Computed values

Crystal; Space group; System; Method; Remark; Result
MnTe2S6; C2/m; sheet, 1 layer; rVV10; -; ionization potential 5.81 eV
Tc2P3; C2/m; (100) surface, 10.2 Å film; MACE-MPA-0 (machine-learned potential); -; surface energy 0.99 J/m²
MgNiP2O7; C2, monoclinic; -; DFT (PBEsol); -; largest spin moment on one atom 1.607 μB
Li2Tl; Cmcm, orthorhombic; -; DFT-LDA; -; density of states within about 0.4 eV of the Fermi level 0.298 states/eV per atom
MgLaSn; P31m, trigonal; neutral native tin interstitial (Sn_i), 27-atom cell, from the pure elements; TM; doubtful: it includes the strain energy of another functional's geometry; defect formation energy 0.81 eV
Ru4Si3Ge; R3; -; optB86b-vdW; -; calculated band gap 0.17 eV
Pb4Sn4SeS5Te2; Fmm2, orthorhombic; -; PET-OMat-S (machine-learned potential); doubtful: the cell and its end members may not have kept one structure; energy of mixing from Pb2Sn2S3Te and Pb2Sn2Se3Te in the Pmm2 structure 6.073 meV/atom
MgCrF6; P312, trigonal; -; HSE06 hybrid DFT; -; "calculated gap between filled and empty levels 2.941 eV; largest spin moment on one atom 1.746 μB"
Mg2SnZnO4; Pmm2, orthorhombic; aluminum replacing zinc (Al_Zn), 1 in 4; r²SCAN+D3(BJ); -; substitution energy -1.81 eV
CaPd2In7; I4/mmm, tetragonal; (100)-oriented surface, 4.6 Å film; r²SCAN+SOC; -; work function 3.93 eV
strontium orthostannate; P42/ncm, tetragonal; scandium replacing strontium (Sc_Sr), 1 in 8; MACE-MPA-0 (machine-learned potential); -; substitution energy -0.79 eV
Rb2MoCl4Br2; I4/mmm, tetragonal; -; PET-OMat-S (machine-learned potential); -; bulk modulus 10 GPa